[HSE06 on r²SCAN geometries] amorphous InGaZnO4 of low density (5.24 g/cm³), Zn atom (bonded to 4 O at 1.93 to 2.08 Å), defect-free, quenched sample 5 (remark: such values missed their lab check; a learned potential made the glass): quadrupole coupling C_Q of ⁶⁷Zn = 20.9 MHz